First-principles data

orthorhombic NiB4O7 [No. 63] by r2SCAN+U -> net magnetic moment μ 0.0 μ_B/atom
monoclinic KNa3InGa3BiSb15 [No. 6], temperature: 300 by r2SCAN+rVV10 -> lattice thermal conductivity κL in the c direction at 300 K from the phonon BTE with the r2SCAN functional 0.31 W/(m K)